Calculated properties

We ran vdW-DF2 on monoclinic Bi2SnGeSb2Te8 (Pm) and found that its hole mass (harmonic mean over directions) is 0.125 m_e.

When cubic PuPt (Pm-3m) is calculated with LDA (remark: doubtful: it includes the strain energy of another functional's geometry), the energy relative to the Cmcm structure is 45.74 meV/atom.

We ran rVV10 on triclinic C12H14Cl4N4O2Pt (P-1) (at 1.5 gigapascals) (remark: doubtful) and found that its mean electron effective mass is 2.92 m_e.

When trigonal AgAuNiSn (P3m1) (at 10 gigapascals) is calculated with r2SCAN-L, the volume is 16.4 Å³/atom.

We ran r²SCAN on monoclinic Sr3MoO6 (P2_1/c) (at 8 gigapascals) and found that its lattice constant a is 5.702 Å, its lattice constant b is 5.976 Å, its lattice constant c is 9.977 Å, its density is 5.427 g/cm³, its mean distance to the nearest neighbour is 2.062 Å and its shortest distance from O to its first shell of neighbours is 1.909 Å.

When tetragonal Ag12Sn2BiP (I4/mmm) is calculated with MACE-MPA-0 (machine-learned potential), the lowest optical phonon at the zone centre (negative if imaginary) is 40.13 cm⁻¹.

When monoclinic Be2Zn2TeS3 (Cm) is calculated with LDA+U (remark: doubtful), the hole mass (harmonic mean over directions) is 0.354 m_e.

We ran r²SCAN on B2 ErZn (Pm-3m) and found that its net magnetic moment is 1.44 μB/atom.

We ran HSE06+D3(BJ) on monoclinic CHN5O3 (Cc) and found that its calculated smallest direct gap is 4.583 eV.

When rhombohedral TlInF6 (R-3) (same cell size and shape as BiInF6) is calculated with PBEsol, the bulk modulus is 12 GPa.

We ran LDA on tetragonal Mn2Zr2CSi2 (I4/mmm) and found that its net magnetic moment is 0.22 μB/atom.

We ran TASK on orthorhombic C3Se2 (Cmce) and found that its calculated smallest direct gap is 2.058 eV.